First-principles data

1. glassy MgAl$_{2}$O$_{4}$, reaction Al-O + H2O → Al-OH + H-O of one molecule with one Al-O bond, for cleavage of one 1.75 Å bond chosen for its low final-state energy, with attack on Al bound to 4 O and the leaving O bridging 2 Al and 1 Mg at 96° and 132° to the cleaved bond: r2SCAN+rVV10 (remark: a learned potential made the glass) calculated gap of the cell at Γ (before the molecule comes) 4.19 eV
2. tetragonal ZrO$_{2}$, S atom occupying an O lattice site: r2SCAN Bader charge of the S atom (defect charge +6) 2.52 e, Bader charge of the S atom (defect charge +2) -0.07 e, Bader charge of the S atom (defect charge 0) -1.15 e
3. wurtzite CdSe (space group P63mc), interstitial Ni: r2SCAN+rVV10 with HSE06 band edges (remark: a lower state may be missing; a further charge may be stable; a charge may not be stable) highest stable charge 2 e
4. gaseous CoCp(CO)(NH3), name: ammine(carbonyl)(cyclopentadienyl)cobalt: binary-encounter-Bethe (BEB) theory on Hartree-Fock orbitals with an ωB97M-V threshold (remark: not checked against measurements; Hartree-Fock's electronic state may differ from DFT's; a ground state's spin is unsure) electron-impact ionization rate coefficient (Maxwellian electrons, kT = 2 eV) 1.3e-15 m³/s, electron-impact ionization rate coefficient (Maxwellian electrons, kT = 3 eV) 6.3e-15 m³/s, electron-impact ionization rate coefficient (Maxwellian electrons, kT = 5 eV) 3e-14 m³/s, electron-impact ionization rate coefficient (Maxwellian electrons, kT = 10 eV) 1.4e-13 m³/s
5. glassy La$_{2}$Si$_{2}$O$_{7}$, reaction La-O + H2O → La-OH + H-O of one molecule with one La-O bond, at one 2.36 Å bond picked for a low product, with the attacked La bonded to 7 O, and the leaving O to 3 La at angles of 109° and 110° to the bond, in the product: r2SCAN+rVV10 (remark: a learned potential made the glass; other bonds change too; the molecule falls apart with no barrier; the attacked bond doesn't fully break) distance from the attacked La to the leaving O 2.60 Å, distance from the attacked La to the molecule's O 2.45 Å, distance from the molecule's O to the transferred H 2.83 Å, distance from the leaving O to the transferred H 0.98 Å
6. intrinsic fault in the (111) stacking of a random fcc Cu$_{0.917}$Au$_{0.083}$ alloy, no solute enrichment or depletion: RPBE on r2SCAN geometries (remark: the same calculation in r2SCAN missed its lab check) fault energy 37.3 mJ/m²
7. gaseous NbCl5(CO)⁻, doublet, anion of: carbonylpentachloroniobium: ωB97X-D3(BJ) Hirshfeld charge on the Nb atom 0.53 e, least positive Hirshfeld charge on one Cl atom -0.36 e, most positive Hirshfeld charge on one Cl atom -0.27 e, Hirshfeld charge on the carbonyl ligand 0.02 e, Hirshfeld spin population on the Nb atom 0.73, lowest Hirshfeld spin population on one Cl atom 0.00
8. non-crystalline In–Ga–Zn oxide with [In]:[Ga]:[Zn] = 4:1:1, O atom (bonded to 3 In and 1 Ga; 2.89 Å from the defect) at interstitial H (charge -1; as a hydroxyl; nearest metals In at 2.4 Å, Zn at 2.5 Å, In at 2.5 Å, In at 2.8 Å and In at 2.9 Å): LAK on r2SCAN geometries (remark: such values missed their lab check; a learned potential made the glass; metals trap two of the electrons, and in HSE06 such forms are almost never as stable as charge +1; includes a lasting rearrangement of the glass) quadrupole coupling C_Q of ¹⁷O 1.69 MHz